GGA-PBE run on 211 MAX phase Ta2AlC finished: E_form = -0.54 eV atom⁻¹
GGA-PBEsol run on Mn2 Na2 O7 Si2 (C2) finished: maximum local magnetic moment = 3.78 μB, magnetisation μ_0M = 0.00 T, energetic preference for ferromagnetism over the lowest-lying alternative ordering = -99 meV per magnetic atom
GGA-PBE run on Ge2 Ho1 Ru4 V1 (I4_1/amd), nonmagnetic calculation (remark: 4f levels left out) finished: calculated band-gap energy = 0.00 eV
r2SCAN meta-GGA run on ZrNbGe (I4/mmm) finished: E_form = -0.78 eV atom⁻¹
r2SCAN meta-GGA run on Ag2 Ti3 (I4/mmm) finished: volumetric mass density = 6.96 g/cm3, signed distance to the hull of all other phases (positive above) = 40 meV atom⁻¹, cohesive energy E_c = 3.97 eV atom⁻¹, electronic density of states at the Fermi level N(E_F) = 0.83 per eV per atom
rev-vdW-DF2 run on Br6 Ge1 Tl2 (Fm-3m) finished: E_form = -0.67 eV atom⁻¹
GGA-PBE run on Co1 Np1 Si2 (Cmcm) finished: maximum local magnetic moment = 3.27 μB, magnetisation μ_0M = 0.00 T, abs((N_↑ − N_↓)/(N_↑ + N_↓)) at E_F = 0.0 %, energetic preference for ferromagnetism over the lowest-lying alternative ordering = -47 meV per magnetic atom
r2SCAN+U run on Dy2 K1 Ni1 O5 (Pnma) (remark: 4f moments left out; the magnetic order is undecided) finished: magnetic moment = 0.11 μB/atom